Calculations on Cs2SnF6 (space group P-3m1) with DFT-PBE yield a density of 4.40 g/cm³, an energy above competing phases of -93 meV/atom and a cohesive energy of 4.04 eV/atom.
Calculations on CsSbTeO6 (space group Imma) with DFT-HSE06 yield a theoretical band gap of 2.8 eV.
With DFT-PBE, we obtain for K4BeAs2 (space group R-3m) a net moment of 0.0 μB per atom.
Calculations on KCuCl3 (space group Pnma) with DFT-r2SCAN yield a net moment of 0.0 μB per atom.
Calculations on ZnAl7 (space group Fm-3m) with DFT-PBEsol yield a net moment of 0.0 μB per atom.
With DFT-r2SCAN, we obtain for Cs2LiLaH6 (space group Fm-3m) an energy of formation of -0.3 eV per atom.
With r2SCAN+rVV10, we obtain for Ca3Fe2O5Br2 (space group Imm2) a density of 4.21 g/cm³, an energy above competing phases of 0 meV/atom and a cohesive energy of 5.23 eV/atom.
With DFT-r2SCAN, we obtain for Co9P (space group Cmcm) a volume of 11 Å³ per atom.
Calculations on (C3N3Cl3)(CCl4) (space group P3) with r2SCAN+D4 yield a volume of 28 Å³ per atom.
With DFT-HSE06, we obtain for Li2Mn3Te4 (space group I-42m) a net moment of 0.6 μB per atom.
Calculations on KMnSe2 (space group I-4m2) with DFT-PBE yield an energy of formation of -0.7 eV per atom.
Calculations on Tl2CuNiF6 (space group P4/mmm) with DFT-r2SCAN yield a density of 7.79 g/cm³, an energy above competing phases of 25 meV/atom and a cohesive energy of 3.80 eV/atom.
Calculations on LaWN3 (space group C2/m) with DFT-r2SCAN yield a net moment of 0.0 μB per atom.
With DFT-r2SCAN, we obtain for Ca2TiReO6 (space group P21/c) a largest atomic moment of 1.17 μB and a lead of parallel spins over the best other order of -342.6 meV per magnetic atom.
Calculations on Co9H (space group I4/mmm) with DFT-r2SCAN yield a states at Fermi level of 0.64 per eV per atom.
With r2SCAN+U, we obtain for LaFeTeO6 (space group P-31c) a volume of 14 Å³ per atom.